DFT results

- Zr(HPO3)2 in P-3m1: r2SCAN+D4 density 3.02 g/cm³, energy above competing phases -28 meV/atom
- Cu₂ZnMn₃O₈ in R-3m, no. 166: r2SCAN+rVV10 volume 10 Å³/atom
- pyrite-type MnTe₂: r2SCAN+rVV10 density 6.28 g/cm³, energy above competing phases 5 meV/atom, cohesive energy 3.23 eV/atom, states at Fermi level 0.05 per eV per atom; vs observed: density = 6.15 g/cm³ (from lattice constant)
- SrAu₃Ga₂ in P6/mmm, no. 191: r2SCAN formation energy -0.5 eV/atom
- LaAlI in P-3m1, no. 164: r2SCAN+rVV10 net magnetic moment 0.1 μB/atom
- Na₂WTcO₆ in P2₁/c, no. 14: HSE06 band gap by HSE06 1.21 eV
- HgReCl₆ in C2, no. 5: HSE06 theoretical least direct gap 2.57 eV
- La₃Si₂B₁₂ in Cmmm, no. 65: r2SCAN shear modulus 122.3 GPa, Young's modulus 291 GPa
- Cs2KMnO4 in P21/m: r2SCAN+U (remark: the magnetic order is undecided) net magnetic moment 0.0 μB/atom
- LiGdO₂ in Pnma, no. 62: HSE06 volume 13 Å³/atom
- LaZnGe in P63/mmc: PBE formation energy -0.7 eV/atom
- Na₂AgAuS₂ in C2/c, no. 15: PBEsol density 5.12 g/cm³